Al2Y [Fd-3m] (0.2 at.% Al-rich) was studied in r2SCAN + dilute-defect thermodynamics (remark: this method missed its lab check on diffusion in compounds; a lower path may exist), where its effective activation energy for diffusion via the Y interstitial at 300 °C (formation + migration) equals 7.81 eV.